Q: What does DFT-PBE give for L12 Pd3Cu?
A: The mixing energy relative to Pd and Cu in the Fm-3m structure is -65.32 meV per atom, the ν_VRH is 0.356, the longitudinal acoustic velocity (polycrystalline average) is 4.636 km/s, the aggregate shear-wave velocity VS is 2.193 km/s and the elastic Debye temperature θD is 300.8 K.

Q: What does DFT (r2SCAN) give for beta-PdCu (remark: doubtful: the cell and its end members may not have kept one structure)?
A: The mixing energy relative to Pd and Cu in the Fm-3m structure is -134.9 meV per atom.